{"formula": "In2Ga2N3As", "sg": "Cm", "case": "(010) surface, 3.4 Å film", "xc": "DFT-HSE06", "theoretical direct band gap [eV]": 2.814}